First-principles data

Compound  Space group  Case  Functional  Remark  Result
Ir3Se8  R-3, #148  Hf at infinite dilution  r²SCAN  it replaces Ir  solution energy at the solubility limit 1.96 eV; solute-induced volume change 11.7 Å³ per solute atom
ZnCa2AsN(100) surface  P2_1/m, #11  top layer CaN, then Ca, from the bulk band edges  r²SCAN  -  electron affinity 1.4 eV
AlAu6Cu2  Fmmm, #69  neutral Al vacancy, under aluminum-rich conditions  r²SCAN  -  defect formation enthalpy ΔH_f 1.4 eV
LaSbO3  P21/m  -  r2SCAN+rVV10  -  layer exfoliation energy 45.3 meV/Å²; exfoliation energy 104 meV/atom; exfoliation energy of the unrelaxed monolayer 54.9 meV/Å²
Ti2SrBaO6(001) surface  P4/mmm, #123  top layer BaO, then TiO2, from the bulk band edges  r²SCAN  -  valence band maximum below the vacuum level 3.0 eV
beta-Li3PO4  Pmn2_1, #31  H in an interstitial position  r2SCAN with HSE06 band edges  -  zero-phonon line (ZPL) for hole capture at q = -1 4.57 eV; relaxation energy for hole capture in charge state -1 2.33 eV; mean phonon energy E_ph for capture of a hole by the -1 charge state 66 meV; Huang–Rhys factor S (lower bound, hole capture, q = -1) 35.1; classical barrier for nonradiative hole capture in charge state -1 0.54 eV; luminescence band maximum for radiative capture of a hole by the defect with charge -1 2.24 eV
hexagonal perovskite MgBa3Sb2O9  -  -  r2SCAN with HSE06 band edges  -  p-type doping limit above the VBM 0.95 eV; n-type doping limit below the CBM 0.84 eV
double perovskite ScBa2SbO6  -  antisite Ba on the Sc sublattice  r2SCAN with HSE06 band edges  further charges may be stable  number of unpaired electrons (q = 0) 1; number of unpaired electrons (q = -1) 0.00
ReK2OCl5(011) surface  Pnma, #62  top layer KCl, then Cl and O, from the bulk band edges  r2SCAN+rVV10  -  valence band maximum below the vacuum level 5.2 eV
PtNb8S20  C2/m  -  r2SCAN+rVV10  -  magnetic moment per atom 0.0 μB per atom
InNi2La2(110) surface  P4/mbm, #127  top layer La, then 2 In  r²SCAN  -  vacuum work function 3.0 eV
Te2O5  P21  (102) surface, ending in O (out of TeO) over Te (out of TeO), O (out of 3 O), O (out of TeO), Te (out of TeO), 2 O (out of 3 O), O (out of TeO), Te (out of TeO) and 3 O  r²SCAN  -  occupied surface-state energy referenced to the valence band top 0.30 eV; isotropic surface stress f (tensile positive) 0.0 N/m
Ba2Sb3(001) surface  P2_1/c, #14  top layer half a layer of Ba, then half a layer of Ba and Sb, from the bulk band edges  HSE06  -  valence band maximum below the vacuum level 2.3 eV
quartz (SiO2)  P3_221, #154  Zr-Zr pair (Zr_Si–Zr_Si)  r²SCAN  -  transition level ε(+/0) measured from the VBM 0.00 eV; transition level ε(0/-) measured from the VBM 6.02 eV
CaCo2O4  Pnma  interstitial H, in the growth that favours it most  r2SCAN with HSE06 band edges  -  defect formation energy E^f for a mid-gap Fermi level 1.55 eV
TiAg2BaS4(010) surface  I222, #23  top layer 2 S, then BaAg2Ti, from the bulk band edges  r²SCAN  -  electron affinity 4.6 eV
C10H6N2O4  P-1, #2  F at the O position, 2i site, fractional coordinates 0.29, 0.43, 0.92, in equilibrium with the competing phases the host would decompose into  r2SCAN+rVV10 with HSE06 band edges  further charges may be stable  defect formation energy E^f for a mid-gap Fermi level 1.01 eV
montroydite (HgO)  Pnma  (011) surface, ending in O over 2 Hg, from the bulk band edges  HSE06  -  valence band maximum below the vacuum level 7.2 eV
BiLaBa2O6  C2/m, #12  antisite Bi on the La sublattice  HSE06  further charges may be stable  transition level ε(2+/0) measured from the VBM 1.65 eV; transition level ε(2+/0) measured down from the CBM 1.85 eV
Gd3BO3S3(001) surface  P-1, #2  top layer S, then S and Gd  r²SCAN  -  γ_surf 0.6 J/m2
tetragonal HfSrO3  -  Al at the Hf position  r2SCAN with HSE06 band edges  further charges may be stable; The perfect crystal gains by a distortion that a defect or a carrier set off in another calculation, so it is probably unstable at 0 K, and these numbers are for the undistorted form  transition level ε(0/-) measured from the VBM 1.14 eV; transition level ε(0/-) measured down from the CBM 4.58 eV
Zn3SrBa(170) surface  Cmcm, #63  top layer Zn (out of SrZn), then Ba (out of BaZn), Zn, Zn (out of BaZn), Zn (out of SrZn), Sr (out of SrZn) and BaZn and, on the other side, top layer Zn (out of SrZn), then Sr (out of SrZn), Ba (out of BaZn), Zn, Zn (out of BaZn), SrZn, Sr (out of SrZn) and BaZn  r2SCAN+rVV10  -  average surface energy 0.67 J/m2; isotropic part of the mean tensile surface stress 0.3 N/m
PdAgF6(01-1) surface  P-1, #2  top layer F, then F and F  r²SCAN  -  sphere-integrated magnetisation of the outermost silver atoms 0.46 Bohr magnetons
CdBeSe2  Pna21  F on Se's site, site 4a at 0.11 0.15 0.6  r2SCAN with HSE06 band edges  -  zero-phonon line (ZPL) for hole capture at q = -1 1.55 eV; relaxation energy for hole capture in charge state -1 0.50 eV; mean phonon energy E_ph for capture of a hole by the -1 charge state 26 meV; Huang–Rhys factor S (lower bound, hole capture, q = -1) 19.2; classical barrier for nonradiative hole capture in charge state -1 0.56 eV; luminescence band maximum for radiative capture of a hole by the defect with charge -1 1.05 eV
SnIn2PdBa(001) surface  I4mm, #107  top layer half a layer of Ba, then Sn and, on the other side, top layer half a layer of Ba, then Pd  r²SCAN  -  average surface energy 0.87 J/m2; isotropic part of the mean tensile surface stress 0.2 N/m
monoclinic NbFeO4(010) surface  P2/c, #13  top layer 2 O, then Fe, from the bulk band edges  HSE06  -  electron affinity 4.3 eV
TaCu2AgSe4  P-42m, #111  antisite Ag on the Cu sublattice, at the chemical potential limit most favorable to the defect  r2SCAN+rVV10 with HSE06 band edges  -  defect formation energy E^f for a mid-gap Fermi level 0.19 eV
SmCuSn  P63mc  (10-12) surface, ending in Cu over Sn and 2 Sm and, on the other side, ending in Sn over Cu and 2 Sm  r²SCAN  -  average surface energy 1.14 J/m2; isotropic part of the mean tensile surface stress 0.9 N/m
BaTe3  P-42_1m, #113  F at the Te position, on the 4e position, fractional coordinates 0.2, 0.7, 0.5  HSE06  -  transition level ε(+/0) measured from the VBM 0.51 eV; transition level ε(+/0) measured down from the CBM 0.98 eV; transition level ε(0/-) measured from the VBM 0.59 eV; transition level ε(0/-) measured down from the CBM 0.91 eV
C16H12CdCl2N4O2(100) surface  C2/c, #15  top layer Cl, then Cd, from the bulk band edges  r2SCAN+rVV10  -  valence band maximum below the vacuum level 7.8 eV
Pd5Y3  Cmcm, #63  Pd_Y–Y_Pd double antisite, charge: 0  r²SCAN  -  antisite pair formation energy (nearby sites) 1.88 eV
CuAlP2Se6  R3  P vacancy  HSE06  -  transition level ε(2+/+) measured from the VBM 0.06 eV; transition level ε(2+/+) measured down from the CBM 2.20 eV; transition level ε(+/-) measured from the VBM 1.50 eV; transition level ε(+/-) measured down from the CBM 0.76 eV; transition level ε(-/2-) measured from the VBM 1.68 eV; transition level ε(-/2-) measured down from the CBM 0.59 eV